Simulation summary

r2SCAN meta-GGA gives an H atom (of a hydroxyl; nearest O at 1.008 and 1.52 Å; its O has Ga at 1.85 Å (which has 4 O), Zn at 1.95 Å (4 O)) at interstitial H (charge -1; as a hydroxyl; nearest metals Zn at 2.4 Å, Ga at 2.5 Å, Zn at 2.6 Å, Ga at 2.7 Å and Zn at 2.7 Å) in In-Ga-Zn oxide (amorphous, 1:2:1 metal atomic ratio) (remark: such values missed their lab check, which had only other elements; a learned potential made the glass; it may ionize in a larger cell; metals trap two of the electrons, and in HSE06 such forms are almost never as stable as charge +1) a ²H quadrupole coupling constant C_Q of 0.173 MHz and a η$_Q$ of 0.10.
HSE06 on r2SCAN geometries predicts that an H atom (neighbours In at 1.86 Å (which has 4 O), Zn at 1.94 Å (3 O), In at 2.28 Å (5 O); nearest O at 2.55 and 2.58 Å) at an O vacancy holding two H (charge 0; as two H on metals; the missing O was bonded to 3 In and 1 Zn; nearest metals In at 2.0 Å, In at 2.2 Å, In at 2.3 Å, Zn at 3.1 Å and Ga at 3.6 Å) in amorphous In-Ga-Zn oxide (In:Ga:Zn = 2:1:1) (remark: such values missed their lab check, which had only other elements; a learned potential made the glass) has a ²H quadrupole coupling constant C_Q of 0.053 MHz and a η$_Q$ of 0.28.
HSE06 on r2SCAN geometries gives an H atom (of a hydroxyl; nearest O at 1.002 and 1.61 Å; its O has Zn at 2.14 Å (which has 4 O), In at 2.20 Å (6 O), In at 2.40 Å (6 O)) at interstitial H (charge -1; as a hydroxyl; nearest metals In at 2.2 Å, Zn at 2.4 Å, Zn at 2.5 Å, In at 2.5 Å and In at 2.9 Å) in amorphous In-Ga-Zn oxide (In:Ga:Zn = 5:1:6) (remark: such values missed their lab check, which had only other elements; a learned potential made the glass; metals trap two of the electrons, and in HSE06 such forms are almost never as stable as charge +1; includes a lasting rearrangement of the glass) a ²H quadrupole coupling constant C_Q of 0.186 MHz and a η$_Q$ of 0.09.
r2SCAN meta-GGA predicts that an H atom (of a hydroxyl; nearest O at 1.039 and 1.45 Å; its O has Ga at 1.84 Å (which has 4 O), Zn at 1.93 Å (4 O)) at interstitial H (charge -1; as a hydroxyl; nearest metals Ga at 2.2 Å, Zn at 2.2 Å, Ga at 2.5 Å, Zn at 2.6 Å and In at 3.1 Å) in amorphous In-Ga-Zn oxide (In:Ga:Zn = 4:2:3) (remark: such values missed their lab check, which had only other elements; a learned potential made the glass; metals trap two of the electrons, and in HSE06 such forms are almost never as stable as charge +1; includes a lasting rearrangement of the glass) has a ²H quadrupole coupling constant C_Q of 0.117 MHz and a η$_Q$ of 0.20.
LAK on r2SCAN geometries predicts that an H atom (of a hydroxyl; nearest O at 0.971 and 2.21 Å; its O has Ga at 2.05 Å (which has 5 O), Zn at 2.09 Å (4 O), Zn at 2.30 Å (5 O)) at interstitial H (charge -1; as a hydroxyl; nearest metals Zn at 2.4 Å, Zn at 2.5 Å, Ga at 2.5 Å, Zn at 2.8 Å and In at 3.1 Å) in In-Ga-Zn oxide (amorphous, 1:3:2 metal atomic ratio) (remark: such values missed their lab check, which had only other elements; a learned potential made the glass; metals trap two of the electrons, and in HSE06 such forms are almost never as stable as charge +1; includes a lasting rearrangement of the glass) has a ²H quadrupole coupling constant C_Q of 0.282 MHz and a η$_Q$ of 0.04.
LAK on r2SCAN geometries predicts that an H atom (neighbours Zn at 1.59 Å (which has 3 O), Zn at 1.74 Å (4 O); nearest O at 2.42 and 2.57 Å) at interstitial H (charge -1; as H on metal; nearest metals Zn at 1.6 Å, Zn at 1.7 Å, Ga at 2.5 Å, Ga at 2.8 Å and In at 3.5 Å) in amorphous InGaZnO4 (remark: such values missed their lab check, which had only other elements; a learned potential made the glass; usually not the lowest form at this charge; includes a lasting rearrangement of the glass) has a ²H quadrupole coupling constant C_Q of 0.073 MHz and a η$_Q$ of 0.34.
LAK on r2SCAN geometries predicts that an H atom (of a hydroxyl; nearest O at 0.969 and 2.40 Å; its O has Zn at 2.08 Å (which has 5 O), Zn at 2.10 Å (4 O), In at 2.35 Å (3 O)) at interstitial H (charge -1; as a hydroxyl; nearest metals Zn at 2.3 Å, Zn at 2.5 Å, Zn at 2.6 Å, In at 2.9 Å and Zn at 2.9 Å) in In-Ga-Zn oxide (amorphous, 1:1:2 metal atomic ratio) (remark: such values missed their lab check, which had only other elements; a learned potential made the glass; it may ionize in a larger cell; metals trap two of the electrons, and in HSE06 such forms are almost never as stable as charge +1; includes a lasting rearrangement of the glass) has a ²H quadrupole coupling constant C_Q of 0.294 MHz and a η$_Q$ of 0.03.
HSE06 on r2SCAN geometries gives an H atom (of a hydroxyl; nearest O at 0.983 and 2.01 Å; its O has Zn at 2.00 Å (which has 4 O), Zn at 2.07 Å (4 O), In at 2.22 Å (5 O)) at an O vacancy holding two H (charge +2; as one H on metal and a hydroxyl; the missing O was bonded to 1 In and 3 Zn; nearest metals Zn at 1.9 Å, Zn at 2.2 Å, In at 2.3 Å, Zn at 2.8 Å and Zn at 3.1 Å) in amorphous oxide of In and Zn in the atomic ratio 1:5 (remark: such values missed their lab check, which had only other elements; a learned potential made the glass) a ²H quadrupole coupling constant C_Q of 0.242 MHz and a η$_Q$ of 0.06.
HSE06 on r2SCAN geometries gives an H atom (of a hydroxyl; nearest O at 1.007 and 1.55 Å; its O has Zn at 1.90 Å (which has 4 O), Zn at 2.05 Å (4 O)) at interstitial H (charge -1; as a hydroxyl; nearest metals Zn at 2.3 Å, Zn at 2.4 Å, Zn at 2.5 Å, In at 2.8 Å and Zn at 3.0 Å) in amorphous In-Zn oxide (In:Zn = 1:2) (remark: such values missed their lab check, which had only other elements; a learned potential made the glass; metals trap two of the electrons, and in HSE06 such forms are almost never as stable as charge +1) a ²H quadrupole coupling constant C_Q of 0.174 MHz and a η$_Q$ of 0.09.
LAK on r2SCAN geometries predicts that an H atom (neighbours In at 1.69 Å (which has 4 O); nearest O at 2.28 and 2.39 Å) at interstitial H (charge -1; as H on metal; nearest metals In at 1.7 Å, Ga at 2.3 Å, In at 3.0 Å, Ga at 3.2 Å and Ga at 3.2 Å) in amorphous oxide of In and Ga in the atomic ratio 3:1 (remark: such values missed their lab check, which had only other elements; a learned potential made the glass; the structure isn't a minimum in HSE06; usually not the lowest form at this charge; includes a lasting rearrangement of the glass) has a ²H quadrupole coupling constant C_Q of 0.081 MHz and a η$_Q$ of 0.11.
HSE06 on r2SCAN geometries gives an H atom (of a hydroxyl; nearest O at 0.990 and 1.90 Å; its O has Zn at 2.00 Å (which has 4 O), Zn at 2.12 Å (5 O), Zn at 2.19 Å (5 O)) at interstitial H (charge +1; as a hydroxyl; nearest metals Zn at 2.4 Å, Zn at 2.5 Å, Zn at 2.6 Å, Zn at 2.8 Å and Zn at 2.9 Å) in In-Ga-Zn oxide (amorphous, 1:3:6 metal atomic ratio) (remark: such values missed their lab check, which had only other elements; a learned potential made the glass; includes a lasting rearrangement of the glass) a ²H quadrupole coupling constant C_Q of 0.224 MHz and a η$_Q$ of 0.02.
LAK on r2SCAN geometries gives an H atom (of a hydroxyl; nearest O at 0.989 and 1.69 Å; its O has Ga at 1.91 Å (which has 5 O), Zn at 2.02 Å (4 O)) at interstitial H (charge -1; as a hydroxyl; nearest metals Zn at 2.3 Å, Ga at 2.4 Å, Zn at 2.7 Å, In at 2.8 Å and Ga at 2.8 Å) in In-Ga-Zn oxide (amorphous, 3:1:2 metal atomic ratio) (remark: such values missed their lab check, which had only other elements; a learned potential made the glass; it may ionize in a larger cell; metals trap two of the electrons, and in HSE06 such forms are almost never as stable as charge +1; includes a lasting rearrangement of the glass) a ²H quadrupole coupling constant C_Q of 0.218 MHz and a η$_Q$ of 0.03.
HSE06 on r2SCAN geometries gives an H atom (of a hydroxyl; nearest O at 1.017 and 1.59 Å; its O has Zn at 1.91 Å (which has 4 O), Zn at 1.95 Å (4 O), Zn at 2.07 Å (4 O)) at interstitial H (charge +1; as a hydroxyl; nearest metals Zn at 2.2 Å, Zn at 2.4 Å, Zn at 2.5 Å, Ga at 2.7 Å and Zn at 2.9 Å) in amorphous Ga-Zn oxide (Ga:Zn = 2:1) (remark: such values missed their lab check, which had only other elements; a learned potential made the glass) a ²H quadrupole coupling constant C_Q of 0.159 MHz and a η$_Q$ of 0.04.
HSE06 on r2SCAN geometries gives an H atom (of a hydroxyl; nearest O at 0.979 and 1.99 Å; its O has Ga at 1.96 Å (which has 4 O), Ga at 2.15 Å (6 O), Ga at 2.25 Å (5 O)) at interstitial H (charge +1; as a hydroxyl; nearest metals Ga at 2.5 Å, Ga at 2.7 Å, Ga at 2.8 Å, Ga at 2.8 Å and Ga at 2.8 Å) in amorphous Ga2O3 (remark: such values missed their lab check, which had only other elements; a learned potential made the glass) a ²H quadrupole coupling constant C_Q of 0.255 MHz and a η$_Q$ of 0.03.
HSE06 on r2SCAN geometries predicts that an H atom (neighbours In at 1.76 Å (which has 5 O), Ga at 2.04 Å (4 O); nearest O at 2.49 and 2.54 Å) at interstitial H (charge -1; as H on metal; nearest metals In at 1.8 Å, Ga at 2.0 Å, Ga at 2.6 Å, Zn at 2.8 Å and In at 3.4 Å) in In-Ga-Zn oxide (amorphous, 5:1:3 metal atomic ratio) (remark: such values missed their lab check, which had only other elements; a learned potential made the glass; usually not the lowest form at this charge) has a ²H quadrupole coupling constant C_Q of 0.065 MHz and a η$_Q$ of 0.21.
LAK on r2SCAN geometries predicts that an H atom (of a hydroxyl; nearest O at 0.987 and 1.62 Å; its O has Ga at 1.94 Å (which has 5 O), In at 2.09 Å (5 O)) at interstitial H (charge +1; as a hydroxyl; nearest metals Ga at 2.4 Å, Ga at 2.6 Å, In at 2.6 Å, Ga at 2.8 Å and Ga at 2.9 Å) in In-Ga-Zn oxide (amorphous, 1:4:1 metal atomic ratio) (remark: such values missed their lab check, which had only other elements; a learned potential made the glass; includes a lasting rearrangement of the glass) has a ²H quadrupole coupling constant C_Q of 0.214 MHz and a η$_Q$ of 0.12.
r2SCAN meta-GGA gives an H atom (of a hydroxyl; nearest O at 0.967 and 2.19 Å; its O has Ga at 1.92 Å (which has 5 O), In at 2.11 Å (6 O)) at interstitial H (charge -1; as a hydroxyl; nearest metals Ga at 2.4 Å, In at 2.6 Å, In at 2.6 Å, Ga at 2.8 Å and In at 2.9 Å) in amorphous oxide of In and Ga in the atomic ratio 2:1 (remark: such values missed their lab check, which had only other elements; a learned potential made the glass; metals trap two of the electrons, and in HSE06 such forms are almost never as stable as charge +1) a ²H quadrupole coupling constant C_Q of 0.287 MHz and a η$_Q$ of 0.05.
r2SCAN meta-GGA predicts that an H atom (neighbours In at 1.85 Å (which has 4 O), In at 2.01 Å (4 O); nearest O at 2.58 and 2.63 Å) at an O vacancy holding one H (charge +1; as H on metal; the missing O was bonded to 4 In; nearest metals In at 2.2 Å, In at 2.2 Å, In at 2.5 Å, In at 3.1 Å and Zn at 3.4 Å) in In-Ga-Zn oxide (amorphous, 10:1:1 metal atomic ratio) (remark: such values missed their lab check, which had only other elements; a learned potential made the glass) has a ²H quadrupole coupling constant C_Q of 0.051 MHz and a η$_Q$ of 0.41.
r2SCAN meta-GGA predicts that an H atom (of a hydroxyl; nearest O at 0.969 and 2.06 Å; its O has Ga at 1.91 Å (which has 4 O), In at 2.24 Å (6 O)) at interstitial H (charge -1; as a hydroxyl; nearest metals Ga at 2.4 Å, In at 2.6 Å, In at 2.7 Å, In at 2.8 Å and In at 3.2 Å) in In-Ga-Zn oxide (amorphous, 4:1:1 metal atomic ratio) (remark: such values missed their lab check, which had only other elements; a learned potential made the glass; metals trap two of the electrons, and in HSE06 such forms are almost never as stable as charge +1; includes a lasting rearrangement of the glass) has a ²H quadrupole coupling constant C_Q of 0.285 MHz and a η$_Q$ of 0.05.
r2SCAN meta-GGA predicts that an H atom (of a hydroxyl; nearest O at 0.985 and 1.67 Å; its O has Zn at 1.97 Å (which has 4 O), Zn at 2.17 Å (5 O), Zn at 2.37 Å (5 O)) at interstitial H (charge -1; as a hydroxyl; nearest metals Zn at 2.3 Å, Zn at 2.4 Å, Zn at 2.5 Å, Zn at 2.7 Å and Zn at 2.9 Å) in amorphous oxide of In and Zn in the atomic ratio 1:3 (remark: such values missed their lab check, which had only other elements; a learned potential made the glass; it may ionize in a larger cell; metals trap two of the electrons, and in HSE06 such forms are almost never as stable as charge +1; includes a lasting rearrangement of the glass) has a ²H quadrupole coupling constant C_Q of 0.230 MHz and a η$_Q$ of 0.03.
r2SCAN meta-GGA gives an H atom (neighbours Zn at 1.83 Å (which has 4 O), In at 1.95 Å (5 O), In at 2.00 Å (5 O); nearest O at 2.36 and 2.37 Å) at an O vacancy holding one H (charge -1; as H on metal; the missing O was bonded to 3 In and 1 Zn; nearest metals In at 1.7 Å, In at 2.3 Å, In at 2.5 Å, In at 2.5 Å and Zn at 3.5 Å) in amorphous oxide of In and Zn in the atomic ratio 1:1 (remark: such values missed their lab check, which had only other elements; a learned potential made the glass; it may ionize in a larger cell; metals trap two of the electrons, and in HSE06 such forms are almost never as stable as charge +1) a ²H quadrupole coupling constant C_Q of -0.039 MHz and a η$_Q$ of 0.67.
LAK on r2SCAN geometries gives an H atom (of a hydroxyl; nearest O at 0.978 and 2.04 Å; its O has In at 2.19 Å (which has 5 O), In at 2.25 Å (5 O), In at 2.54 Å (6 O)) at interstitial H (charge +1; as a hydroxyl; nearest metals In at 2.6 Å, In at 2.6 Å, In at 2.6 Å, In at 3.1 Å and In at 3.5 Å) in a-In$_2$O$_3$ (remark: such values missed their lab check, which had only other elements; a learned potential made the glass) a ²H quadrupole coupling constant C_Q of 0.260 MHz and a η$_Q$ of 0.07.
LAK on r2SCAN geometries predicts that an H atom (of a hydroxyl; nearest O at 0.982 and 1.78 Å; its O has Ga at 1.86 Å (which has 4 O), Ga at 1.96 Å (5 O)) at interstitial H (charge +1; as a hydroxyl; nearest metals Ga at 2.3 Å, Ga at 2.4 Å, Ga at 2.5 Å, Ga at 2.8 Å and Ga at 3.4 Å) in amorphous oxide of In and Ga in the atomic ratio 1:5 (remark: such values missed their lab check, which had only other elements; a learned potential made the glass; includes a lasting rearrangement of the glass) has a ²H quadrupole coupling constant C_Q of 0.236 MHz and a η$_Q$ of 0.17.
HSE06 on r2SCAN geometries predicts that an H atom (neighbours Zn at 1.76 Å (which has 3 O), In at 1.84 Å (5 O); nearest O at 2.75 and 2.75 Å; H at 2.28 Å) at an O vacancy holding two H (charge 0; as two H on metals; the missing O was bonded to 4 In and 1 Zn; nearest metals Zn at 1.7 Å, In at 2.4 Å, In at 2.6 Å, In at 2.7 Å and In at 2.7 Å) in amorphous oxide of In and Zn in the atomic ratio 5:1 (remark: such values missed their lab check, which had only other elements; a learned potential made the glass) has a ²H quadrupole coupling constant C_Q of 0.054 MHz and a η$_Q$ of 0.47.